Calculated properties

triclinic ordered Na₄Sr₀.₅Ca₀.₅Fe₃P₄O₁₆ (P-1) by r2SCAN+U, with HSE06's ε∞ -> frequency of the highest optical mode at the Γ point (LO–TO splitting included) 1169 cm-1, 1/ε∞ − 1/ε_0 0.269